r2SCAN+rVV10 run on Ca₂In₂S₅, freestanding sheet, parallel-stacked bilayer with S directly above non-interfacial S finished: electron affinity (EA) = 4.77 eV
rev-vdW-DF2 run on GaTeSiAs, freestanding sheet, bilayer, parallel stacking, Te over Si (remark: doubtful) finished: electron affinity (EA) = 4.71 eV
v2-sregTM run on PbZnSeTe, freestanding sheet, bilayer, one layer rotated by 180°, Se directly above Te (remark: doubtful) finished: electron affinity (EA) = 4.28 eV
N12-SX run on Sc2Se3, sheet, two layers, parallel, Se over Se finished: electron affinity (EA) = 4.55 eV
r2SCAN+rVV10 run on SrH₂S₂, freestanding sheet, bilayer, one layer rotated by 180°, H directly above S finished: electron affinity (EA) = 1.23 eV
HSE run on Mn₂Ga₂Se₅, freestanding sheet (remark: not the ground state; doubtful) finished: electron affinity (EA) = 3.89 eV
LDA run on SnAt₂, freestanding sheet, bilayer, one layer rotated by 180°, At directly above Sn finished: electron affinity (EA) = 4.17 eV
HSE12 run on LaFI2, sheet, two layers, turned 180°, I over La finished: electron affinity (EA) = 3.24 eV